[r²SCAN with HSE06 band edges] Zn2SnO4 [P4122], Pb on Sn's site: only stable charge state = 0.00 e
[DD-RSH-CAM] rhombohedral antimony tritelluride [R-3m, #166], indium substitutional on antimony (remark: a further charge may be stable; this method missed its lab check): only stable charge state = 0.00 e
[HSE06 hybrid DFT] zinc blende indium(III) phosphide [F-43m, #216], nitrogen substitutional on phosphorus: only stable charge state = 0.00 e
[HSE06 hybrid DFT] rutile germanium oxide [P42/mnm, #136], cerium substitutional on germanium (remark: not checked against measurements): only stable charge state = 0.00 e
[DD-RSH-CAM] zinc blende boron phosphide [F-43m, #216], indium substitutional on boron (remark: a further charge may be stable): only stable charge state = 0.00 e
[r²SCAN+rVV10 with HSE06 band edges] 2H-molybdenum ditelluride [P63/mmc, #194], sulfur substitutional on tellurium: only stable charge state = 0.00 e
[HSE06 hybrid DFT] zinc blende gallium(III) phosphide [F-43m, #216], antimony substitutional on phosphorus: only stable charge state = 0.00 e
[r²SCAN+rVV10 with HSE06 band edges] 2H-molybdenum(IV) sulfide, platinum interstitial defect (remark: a lower state may be missing; a further charge may be stable): only stable charge state = 0.00 e
[HSE06 hybrid DFT] tetragonal ordered Ge0.25Si0.75 [P-4m2, #115], argon interstitial defect, ordered phase of the alloy (remark: a lower state may be missing; this method missed its lab check): only stable charge state = 0.00 e
[r²SCAN+rVV10 with HSE06 band edges] monoclinic arsenic(III) telluride, yttrium substitutional on arsenic, Wyckoff letter i, multiplicity 4, bonded to 3 Te, mean bond length 2.67 Å (remark: a lower state may be missing; this method missed its lab check): only stable charge state = 0.00 e
[r²SCAN with HSE06 band edges] zinc-blende AlAs [F-43m], interstitial Ar (remark: a lower state may be missing): only stable charge state = 0.00 e
[DD-RSH-CAM] CuAu-ordered Ga0.5Al0.5As, phosphorus substitutional on arsenic, ordered phase of the alloy: only stable charge state = 0.00 e
[r²SCAN+rVV10 with HSE06 band edges] zinc blende gallium antimonide, oxygen interstitial defect (remark: a lower state may be missing; a further charge may be stable): only stable charge state = 0.00 e
[r²SCAN with HSE06 band edges] diamond cubic silicon [Fd-3m, #227], argon interstitial defect (remark: a lower state may be missing): only stable charge state = 0.00 e
[r²SCAN with HSE06 band edges] sphalerite zinc(II) selenide, oxygen substitutional on selenium: only stable charge state = 0.00 e
[r²SCAN with HSE06 band edges] 3C-silicon carbide [F-43m, #216], tin substitutional on silicon: only stable charge state = 0.00 e
[HSE06 hybrid DFT] zinc blende Ge0.5Si0.5, lead substitutional on silicon: only stable charge state = 0.00 e
[r²SCAN+rVV10 with HSE06 band edges] zinc blende indium(III) arsenide, yttrium substitutional on indium (remark: this method missed its lab check): only stable charge state = 0.00 e
[r²SCAN with HSE06 band edges] tetragonal zirconium oxide [P42/nmc, #137], indium substitutional on zirconium (remark: a further charge may be stable; this method missed its lab check): only stable charge state = -1 e
[DD-RSH-CAM] ZB gallium(III) arsenide, bismuth substitutional on arsenic (remark: a further charge may be stable): only stable charge state = 0.00 e
[r²SCAN with HSE06 band edges] hexagonal lanthanum(III) oxide, sulfur substitutional on oxygen, at the 1a Wyckoff position with 6 La + 6 O neighbours, average distance 2.94 Å (remark: a further charge may be stable): only stable charge state = 0.00 e
[HSE06 hybrid DFT] rutile stannic oxide, zirconium substitutional on tin (remark: a further charge may be stable): only stable charge state = 0.00 e
[r²SCAN with HSE06 band edges] C-type scandium(III) oxide, yttrium substitutional on scandium, 24d Wyckoff site with 6 oxygen neighbors, average site–O distance 2.12 Å: only stable charge state = 0.00 e
[r²SCAN+rVV10 with HSE06 band edges] tellurium-I, sulfur substitutional (remark: this method missed its lab check): only stable charge state = 0.00 e
[HSE06 hybrid DFT] cubic ordered InAs0.25P0.75 [P-43m, #215], nitrogen substitutional on phosphorus, ordered phase of the alloy: only stable charge state = 0.00 e
[r²SCAN with HSE06 band edges] anatase TiO2 [I41/amd], Gd on Ti's site (remark: a further charge may be stable; this method missed its lab check): only stable charge state = -1 e
[DD-RSH-CAM] zinc-blende InSb [F-43m], As on Sb's site (remark: this method missed its lab check): only stable charge state = 0.00 e
[HSE06 hybrid DFT] wurtzite gallium(III) nitride [P63mc, #186], boron substitutional on gallium: only stable charge state = 0.00 e
[HSE06 hybrid DFT] alpha-tellurium dioxide [P41212, #92], lithium interstitial defect (remark: the carriers may be the host's own; a lower state may be missing; a further charge may be stable; this method missed its lab check): only stable charge state = 1 e
[HSE06 hybrid DFT] wurtzite CdSe [P63mc], Mg on Cd's site: only stable charge state = 0.00 e
[r²SCAN with HSE06 band edges] diamond (carbon), oxygen interstitial defect (remark: a further charge may be stable; a lower state may be missing): only stable charge state = 0.00 e
[r²SCAN with HSE06 band edges] alpha-silicon nitride [P31c, #159], lithium interstitial defect (remark: the carriers may be the host's own; a lower state may be missing; a further charge may be stable): only stable charge state = 1 e